Calculations on Ga2Cu2TeSe3 (space group C2) with HSE yield an E_form of -0.57 eV per atom. With HSE06+D3, we obtain for Er2SiBr2 (space group P-3m1) a volume of 26.7 Å^3/atom.